First-principles data

At the rev-vdW-DF2 level, the dissociation of adsorbed Si3H8 into adsorbed SiH3SiH2 and SiH3 on the Co/Si-terminated CoSi(100) surface bearing 3.4 CO per nm² (simulation cell of 1.17 nm² in the surface plane) (remark: this method missed its lab check on clean surfaces' barriers; it may split as it lands; the barrier may be too low, as DFT didn't follow the whole path) shows an activation barrier from the adsorbed reactant of 0.57 eV.

According to rev-vdW-DF2, an ordered monolayer of the silanetriol C10H7F17O3Si (O-H* + R-Si(OH)3 → O-Si(OH)2R* + H2O, R = 1H,1H,2H,2H-perfluorodecyl) on hydroxylated rutile SnO2(110), with 4.7 terminal OH and 4.7 bridging OH per nm² (3.11 molecules per square nanometre, with 2 in the computational cell) (remark: sensitive to the slab's thickness; the silanes aren't cross-linked) has a number of gauche bonds in the tails of 0 per cell, a mean number of bonds to the surface of 1 per molecule and a mean bond length from the molecule's Si to the surface's O of 1.67 Å.

At the DD-PBE0 on HSE06 geometries level, the La_Hf–v_O center in hafnon (HfSiO4) (charge -2, spin 1/2, about Cs symmetry, nucleus: La with 7 O at 2.32 to 2.62 Å, part of the defect, 3.41 Å from the atom with the most spin) (remark: hardly checked against measurements for such a metal; the isotropic part lacks core polarization) shows an isotropic ¹³⁹La hyperfine coupling a of -39.2 MHz and an axial ¹³⁹La hyperfine coupling b (A∥ = a + 2b) of -9.96 MHz.

At the r2SCAN level, InP:B (F-43m, [B] = 1.2×10²¹ cm⁻³, 6.25% of the In sublattice) (periodically repeated neutral impurities, r2SCAN+rVV10 lattice of the pure host) (remark: not checked against measurements) shows a mean linear lattice strain if the cell were freed of -1.422 %, a linear lattice strain per dopant density of -11.60 Å³ and a computed change in the band gap from the dopants' lattice strain alone of 0.249 eV.

According to r2SCAN+rVV10, an isolated slab with 5 metal-atom layers built from bulk ferroelectric Pca21 Hf0.5Zr0.5O2 in the (111) orientation (polarization along c, alternating Hf/Zr cation planes, 45 Å² surface cell with 1 O added per face in a peroxo configuration) (remark: not checked against measurements; it may have no barrier to the lower form; only metastable) has a vacuum level at the polarization's positive face minus that at its negative face of -1.89 eV and a change in ionisation energy from the bare film (from the bulk band edge, mean of both faces) of 0.14 eV.

According to r2SCAN ΔSCF, the nearest metal to an H on metal at an O vacancy holding one H (charge -1; with two electrons trapped on metals) in glassy InGaZnO4 (remark: not checked against measurements; a learned potential made the glass; most sites may ionize in a larger cell; some sites aren't minima in HSE06; some sites include a lasting rearrangement of the glass; most sites are probably less stable than at charge +1) has a scatter (1σ) of the core-level Ga 2p binding-energy shift (over 24 sites where that is Ga) of 0.21 eV.

At the TASK level, a silicon vacancy near the interface of SiO2 with the (001) surface of relaxed Si0.25Ge0.75 (1.0 Å into the Si0.25Ge0.75 from interface 1, at a site bonded to 1 Ge + 1 O + 2 Si) (remark: one site in one model; a nearby site is lower; a lower state of another sort isn't counted; includes a wider rearrangement of the stack; its rebonding leaves an atom further out short of a bond; not converged with the cell's size; the same calculation in HSE06 missed its lab check) shows an effective correlation energy U (charge -1) of 0.56 eV.

At the HSE06 (partly with r2SCAN force constants) + T-matrix level, a vanadium atom occupying a Zn lattice site in ZnO (charge state +3) (remark: not checked against measurements; the defect's scattering is probably a little low; a charged defect's resonance can depend on the cell's size) shows a lowest resonant phonon-scattering frequency (sharp or broad, from the scattering phase shifts) of 2.4 THz.

According to DD-RSH-CAM, In on B's site in Al7BN8 (space group Cm) (an ordered alloy) (remark: a charge may not be stable; the carriers may be the host's own) has a transition level above valence band (-2/-4) of 5.79 eV and a transition level below conduction band (-2/-4) of 0.10 eV.

At the rev-vdW-DF2 level, the band of the O-H stretch of OH bonded to Hf and Si (one mode per cell) at the reacting site before the step Hf-O-H* + SiH(NMe2)3 → Hf-O-SiH(NMe2)2* + HNMe2 (earlier: HfCl4 binds at O-H and loses Cl as HCl, then H2O replaces the grafted group's Cl with OH, releasing HCl (three times)) on α-cristobalite SiO2(101) with 4.9 single silanols per nm² (1.6 nm² cell) shows a mean length of the stretching bonds of 0.979 Å.

At the PBEsol on HSE06 geometries level, the Mg_Al–H_i center in AlN (charge +1, spin 1/2, about Cs symmetry, nucleus: H with 1 N at 1.03 Å, part of the defect, 4.31 Å from the atom with the most spin) shows an isotropic ¹H hyperfine coupling a of -0.43 MHz, an axial ¹H hyperfine coupling b (A∥ = a + 2b) of 0.61 MHz and a net spin on the atom (in its Voronoi cell) of 0.000 electrons.

At the HSE06-D3//r2SCAN+rVV10 level, HfCp(NMe2)3 adsorbed on hydroxylated β-Ga2O3(010), with 5.8 terminal OH and 5.8 bridging OH per nm² (coverage 0.73 per nm², reacted: HfC11H25N3 (with H2 from the surface, on O)) (remark: not checked against measurements; other products may be lower) shows a reactive adsorption energy from the gas (negative if exothermic) of -2.49 eV.